First-principles data

GGA-PBE gives ordered Al0.25Sc0.75N (space group Pmmm) an E_f of -1.9 eV atom⁻¹.